We ran RS-DDH on monoclinic PtZrS4 in C2/m and found that its calculated E_g is 1.0 eV.
We ran PBEsol on rhombohedral ZnGeN2 in R-3m and found that its electron band mass is 0.43 m_e.